LiFeAs (P4/nmm), (100) surface, 7.6 Å film by DFT-PBE => density of states within about 0.2 eV of the Fermi level 0.615 states/eV per atom, spin polarisation near the Fermi level -25.23 %, largest spin moment on one atom 2.104 μB
HfPtSi<sub>2</sub> (Pmn2<sub>1</sub>, no. 31), (010)-oriented surface, 11.5 Å thick by DFT-PBE => density of states within about 0.2 eV of the Fermi level 0.573 states/eV per atom
CdCuSe<sub>2</sub> (R3m, no. 160) by DFT-PBEsol => density of states within about 0.2 eV of the Fermi level 0.551 states/eV per atom, mean Fermi velocity 4.188 10⁵ m/s
CoFe (R-3m), (10-10) surface, 3.6 Å film by DFT-PBEsol (remark: doubtful) => density of states within about 0.2 eV of the Fermi level 1.211 states/eV per atom
L12 Pt<sub>3</sub>Mn (Pm-3m, no. 221), (111)-oriented surface, 9.1 Å thick by RPBE (remark: doubtful) => density of states within about 0.2 eV of the Fermi level 0.971 states/eV per atom
MgAl<sub>2</sub> (P-3m1, no. 164), (10-11)-oriented surface, 5.1 Å thick by DFT-PBEsol => density of states within about 0.2 eV of the Fermi level 0.422 states/eV per atom
bcc indium, (110)-oriented surface, 8.1 Å thick by LDA (VWN) (remark: doubtful) => density of states within about 0.2 eV of the Fermi level 0.553 states/eV per atom
Ni<sub>2</sub>GaSb (Pmn2<sub>1</sub>, no. 31), (100)-oriented surface, 7.3 Å thick by DFT-PBEsol => density of states within about 0.2 eV of the Fermi level 0.747 states/eV per atom
HfNbO4 (Pmmn), (100) surface, 3.6 Å film by DFT-PBE => density of states within about 0.2 eV of the Fermi level 0.214 states/eV per atom
tantalum mononitride (TaN) (P6<sub>3</sub>/mmc, no. 194) by DFT-PBE => density of states within about 0.2 eV of the Fermi level 0.166 states/eV per atom, mean Fermi velocity 4.320 10⁵ m/s
α-yttrium trialuminide, (0001)-oriented surface, 6.8 Å thick by DFT-PBEsol => density of states within about 0.2 eV of the Fermi level 0.468 states/eV per atom
rock-salt zirconium mononitride (Fm-3m, no. 225), (001)-oriented surface, 11.5 Å thick by DFT-PBEsol => density of states within about 0.2 eV of the Fermi level 0.349 states/eV per atom